Calculated properties

| compound | space group | system | method | work function [eV] |
|---|---|---|---|---|
| RhSn4 | Ccce | (110) surface, 8.3 Å film | DFT-PBEsol | 4.3 |
| Mg2Ga2Al3 | C2/m, #12 | (110)-oriented surface, 11.2-Å-thick slab | DFT-HSE06 | 3.7 |